Mg substituting for In near the a-Al₂O₃/a-In₃GaZn₂O₈ interface, 2.4 Å into the a-In₃GaZn₂O₈ from interface 1 | TASK (remark: one site in one model; a metastable level in HSE06; the glass itself may hold the carrier; the same calculation in HSE06 missed its lab check) | transition level above valence band of amorphous In3GaZn2O8 (0/-1): 0.02 eV
In-deficient site (V_In) with 2 H added, close to the a-HfO₂/a-In₃GaZn₂O₈ interface, 3.2 Å into the a-In₃GaZn₂O₈ from interface 1 | hybrid DFT (HSE06) (remark: one site in one model; the glass itself may hold the carrier; includes a wider rearrangement of the stack; this method missed its lab check) | transition level above valence band of amorphous In3GaZn2O8 (+3/+2): 0.34 eV